Simulation summary

SnNa6Br8 (Fm-3m) was studied in DFT-r2SCAN, where its ν of the most intense IR absorption equals 135 1/cm, its band strength A of the most intense infrared absorption equals 1209 km/mol per formula unit, its summed intensity of all IR-active modes per unit volume equals 3.93 km/mol per Å³, its fraction of the total IR intensity in the strongest line equals 72 % and its maximum zone-center phonon frequency without the nonanalytic correction equals 195 1/cm.

Within DFT-r2SCAN, ZnCu2SiSeS3 (Cm) (remark: with a line 96% as strong at 490 cm⁻¹) is found to have a ν of the most intense IR absorption of 464 1/cm.

Within r²SCAN+U, Cu2MoO4 (Fddd) is found to have a ν of the most intense IR absorption of 787 1/cm, a band strength A of the most intense infrared absorption of 1541 km/mol per formula unit, a summed intensity of all IR-active modes per unit volume of 35.85 km/mol per Å³, a fraction of the total IR intensity in the strongest line of 38 % and a maximum zone-center phonon frequency without the nonanalytic correction of 892 1/cm.

Within r²SCAN+D3, Sb4S3 (Pnma) (remark: with a line 93% as strong at 333 cm⁻¹) is found to have a ν of the most intense IR absorption of 281 1/cm.

Within r²SCAN+U, monoclinic nickel(II) tungstate (remark: with a line 98% as strong at 551 cm⁻¹) is found to have a ν of the most intense IR absorption of 740 1/cm.

Within r²SCAN+U, strontium copper tellurate (I4/m) (remark: with a line 82% as strong at 366 cm⁻¹) is found to have a ν of the most intense IR absorption of 649 1/cm.

Within DFT-r2SCAN, MnCd6O8 (Fm-3m) (remark: with a line 98% as strong at 355 cm⁻¹) is found to have a ν of the most intense IR absorption of 227 1/cm.

Within r²SCAN+rVV10, ScBiO4 (P2/c) (remark: with a line 92% as strong at 374 cm⁻¹) is found to have a ν of the most intense IR absorption of 434 1/cm.